Computed values

1. thorium chloride (ThCl₄) in I4₁/a, tetragonal: r2SCAN+rVV10 √⟨u²⟩ per Cartesian component for Th at 298 K 0.104 angstrom, √⟨u²⟩ per Cartesian component for Cl at 298 K 0.128 angstrom
2. Tl3BS3 in P21/m: r2SCAN √⟨u²⟩ per Cartesian component for Tl at 298 K 0.208 angstrom, √⟨u²⟩ per Cartesian component for B at 298 K 0.161 angstrom, √⟨u²⟩ per Cartesian component for S at 298 K 0.189 angstrom
3. zirconium trisulphide (ZrS₃) in P2₁/m, monoclinic: r2SCAN+rVV10 √⟨u²⟩ per Cartesian component for Zr at 298 K 0.079 angstrom, √⟨u²⟩ per Cartesian component for S at 298 K 0.096 angstrom
4. GaCuTeSe in I2₁2₁2₁, orthorhombic: r2SCAN+rVV10 √⟨u²⟩ per Cartesian component for Cu at 298 K 0.128 angstrom, √⟨u²⟩ per Cartesian component for Ga at 298 K 0.105 angstrom, √⟨u²⟩ per Cartesian component for Te at 298 K 0.099 angstrom, √⟨u²⟩ per Cartesian component for Se at 298 K 0.100 angstrom
5. IrLu₆O₁₂ in R3̄, rhombohedral: r2SCAN √⟨u²⟩ per Cartesian component for Lu at 298 K 0.066 angstrom, √⟨u²⟩ per Cartesian component for Ir at 298 K 0.052 angstrom, √⟨u²⟩ per Cartesian component for O at 298 K 0.078 angstrom
6. AlGaO₃ in R32, rhombohedral: r2SCAN √⟨u²⟩ per Cartesian component for Ga at 298 K 0.057 angstrom, √⟨u²⟩ per Cartesian component for Al at 298 K 0.057 angstrom, √⟨u²⟩ per Cartesian component for O at 298 K 0.061 angstrom
7. Rb3Cu2Cl7 in Ccce: r2SCAN+rVV10 √⟨u²⟩ per Cartesian component for Rb at 298 K 0.153 angstrom, √⟨u²⟩ per Cartesian component for Cu at 298 K 0.125 angstrom, √⟨u²⟩ per Cartesian component for Cl at 298 K 0.146 angstrom
8. RhBa₂O₄ in I4₁/acd, tetragonal: r2SCAN √⟨u²⟩ per Cartesian component for Ba at 298 K 0.080 angstrom, √⟨u²⟩ per Cartesian component for Rh at 298 K 0.060 angstrom, √⟨u²⟩ per Cartesian component for O at 298 K 0.102 angstrom
9. tetragonal PdO in P42/mmc: r2SCAN √⟨u²⟩ per Cartesian component for Pd at 298 K 0.067 angstrom, √⟨u²⟩ per Cartesian component for O at 298 K 0.075 angstrom
10. MgCuO₂ in I4₁/amd, tetragonal: r2SCAN √⟨u²⟩ per Cartesian component for Cu at 298 K 0.070 angstrom, √⟨u²⟩ per Cartesian component for Mg at 298 K 0.069 angstrom, √⟨u²⟩ per Cartesian component for O at 298 K 0.072 angstrom
11. Cu₃Ho₂RbS₅ in Cmcm, orthorhombic: r2SCAN √⟨u²⟩ per Cartesian component for Rb at 298 K 0.121 angstrom, √⟨u²⟩ per Cartesian component for Ho at 298 K 0.084 angstrom, √⟨u²⟩ per Cartesian component for Cu at 298 K 0.147 angstrom, √⟨u²⟩ per Cartesian component for S at 298 K 0.088 angstrom
12. Cr₄FeAgSe₈ in F4̄3m, cubic: r2SCAN √⟨u²⟩ per Cartesian component for Ag at 298 K 0.111 angstrom, √⟨u²⟩ per Cartesian component for Fe at 298 K 0.089 angstrom, √⟨u²⟩ per Cartesian component for Cr at 298 K 0.088 angstrom, √⟨u²⟩ per Cartesian component for Se at 298 K 0.090 angstrom
13. SiAsTe₃ in R3̄, rhombohedral: r2SCAN+rVV10 √⟨u²⟩ per Cartesian component for Si at 298 K 0.131 angstrom, √⟨u²⟩ per Cartesian component for As at 298 K 0.155 angstrom, √⟨u²⟩ per Cartesian component for Te at 298 K 0.134 angstrom
14. half-Heusler BiNiMg: r2SCAN √⟨u²⟩ per Cartesian component for Mg at 298 K 0.101 angstrom, √⟨u²⟩ per Cartesian component for Ni at 298 K 0.092 angstrom, √⟨u²⟩ per Cartesian component for Bi at 298 K 0.081 angstrom
15. ZnAs in Pbca: r2SCAN √⟨u²⟩ per Cartesian component for Zn at 298 K 0.111 angstrom, √⟨u²⟩ per Cartesian component for As at 298 K 0.087 angstrom
16. Cs₄TeSe in P4/mmm, tetragonal: r2SCAN+rVV10 √⟨u²⟩ per Cartesian component for Cs at 298 K 0.192 angstrom, √⟨u²⟩ per Cartesian component for Te at 298 K 0.182 angstrom, √⟨u²⟩ per Cartesian component for Se at 298 K 0.179 angstrom
17. Sr3SiO5 in P4/ncc: r2SCAN √⟨u²⟩ per Cartesian component for Sr at 298 K 0.087 angstrom, √⟨u²⟩ per Cartesian component for Si at 298 K 0.070 angstrom, √⟨u²⟩ per Cartesian component for O at 298 K 0.104 angstrom
18. ZnMoO4 in P21/c: r2SCAN √⟨u²⟩ per Cartesian component for Zn at 298 K 0.107 angstrom, √⟨u²⟩ per Cartesian component for Mo at 298 K 0.100 angstrom, √⟨u²⟩ per Cartesian component for O at 298 K 0.131 angstrom
19. mullite-type Mn₂LaO₅: r2SCAN+U √⟨u²⟩ per Cartesian component for La at 298 K 0.064 angstrom, √⟨u²⟩ per Cartesian component for Mn at 298 K 0.060 angstrom, √⟨u²⟩ per Cartesian component for O at 298 K 0.074 angstrom
20. CsCl-type PdMg in Pm3̄m, cubic: r2SCAN √⟨u²⟩ per Cartesian component for Mg at 298 K 0.091 angstrom, √⟨u²⟩ per Cartesian component for Pd at 298 K 0.091 angstrom
21. cotunnite (plumbous chloride): r2SCAN+rVV10 √⟨u²⟩ per Cartesian component for Pb at 298 K 0.147 angstrom, √⟨u²⟩ per Cartesian component for Cl at 298 K 0.137 angstrom
22. ferroelectric barium aluminum oxide: r2SCAN √⟨u²⟩ per Cartesian component for Ba at 298 K 0.096 angstrom, √⟨u²⟩ per Cartesian component for Al at 298 K 0.077 angstrom, √⟨u²⟩ per Cartesian component for O at 298 K 0.117 angstrom
23. Co₃Sc₂Si in P6₃/mmc, hexagonal: r2SCAN √⟨u²⟩ per Cartesian component for Sc at 298 K 0.077 angstrom, √⟨u²⟩ per Cartesian component for Co at 298 K 0.070 angstrom, √⟨u²⟩ per Cartesian component for Si at 298 K 0.073 angstrom
24. AgBaSeF in P4/nmm, tetragonal: r2SCAN √⟨u²⟩ per Cartesian component for Ag at 298 K 0.153 angstrom, √⟨u²⟩ per Cartesian component for Ba at 298 K 0.100 angstrom, √⟨u²⟩ per Cartesian component for Se at 298 K 0.109 angstrom, √⟨u²⟩ per Cartesian component for F at 298 K 0.114 angstrom
25. PtNi₃ in I4/mmm, tetragonal: r2SCAN √⟨u²⟩ per Cartesian component for Ni at 298 K 0.070 angstrom, √⟨u²⟩ per Cartesian component for Pt at 298 K 0.062 angstrom
26. disodium hexahydroxoplatinate (Na₂Pt(OH)₆) in P3̄, trigonal: r2SCAN+rVV10 √⟨u²⟩ per Cartesian component for Na at 298 K 0.114 angstrom, √⟨u²⟩ per Cartesian component for Pt at 298 K 0.084 angstrom, √⟨u²⟩ per Cartesian component for O at 298 K 0.107 angstrom, √⟨u²⟩ per Cartesian component for H at 298 K 0.160 angstrom
27. Hf(SO4)2 in Pnma: r2SCAN √⟨u²⟩ per Cartesian component for Hf at 298 K 0.066 angstrom, √⟨u²⟩ per Cartesian component for S at 298 K 0.070 angstrom, √⟨u²⟩ per Cartesian component for O at 298 K 0.112 angstrom
28. In₂CaP₂ in R3̄m, rhombohedral: r2SCAN+rVV10 √⟨u²⟩ per Cartesian component for Ca at 298 K 0.098 angstrom, √⟨u²⟩ per Cartesian component for In at 298 K 0.095 angstrom, √⟨u²⟩ per Cartesian component for P at 298 K 0.088 angstrom
29. LuYO₄ in Cm, monoclinic: r2SCAN √⟨u²⟩ per Cartesian component for Lu at 298 K 0.061 angstrom, √⟨u²⟩ per Cartesian component for Y at 298 K 0.062 angstrom, √⟨u²⟩ per Cartesian component for O at 298 K 0.074 angstrom
30. AlMg₃CaNa₃F₁₄ in R3̄m, rhombohedral: r2SCAN √⟨u²⟩ per Cartesian component for Na at 298 K 0.150 angstrom, √⟨u²⟩ per Cartesian component for Ca at 298 K 0.092 angstrom, √⟨u²⟩ per Cartesian component for Mg at 298 K 0.077 angstrom, √⟨u²⟩ per Cartesian component for Al at 298 K 0.074 angstrom, √⟨u²⟩ per Cartesian component for F at 298 K 0.103 angstrom
31. SrBa₃O₄ in Cmmm, orthorhombic: r2SCAN √⟨u²⟩ per Cartesian component for Ba at 298 K 0.093 angstrom, √⟨u²⟩ per Cartesian component for Sr at 298 K 0.095 angstrom, √⟨u²⟩ per Cartesian component for O at 298 K 0.114 angstrom
32. C₈H₁₀O₈P₂U in P2₁/c, monoclinic: r2SCAN+rVV10 √⟨u²⟩ per Cartesian component for U at 298 K 0.106 angstrom, √⟨u²⟩ per Cartesian component for H at 298 K 0.199 angstrom, √⟨u²⟩ per Cartesian component for C at 298 K 0.133 angstrom, √⟨u²⟩ per Cartesian component for P at 298 K 0.118 angstrom, √⟨u²⟩ per Cartesian component for O at 298 K 0.150 angstrom